DFT results

HgCN$_2$ (P2$_1$/c), ε_[001] = +1.2%, uniaxial | HSE06 | computed smallest direct gap: 3.448 eV
RuGa2 (Fddd), at 3 GPa | PBEsol+DMFT | largest lasting moment of a d shell in the paramagnet: 0.000 μB | largest instantaneous moment of a d shell: 1.454 μB
SnZnCdSe$_4$ (I$\bar{4}$) | PBEsol | mean electron effective mass: 0.10 electron masses
Zn$_3$CdSe$_3$Te (R3m) | LDA | hole mass (harmonic mean over directions): 0.194 m_e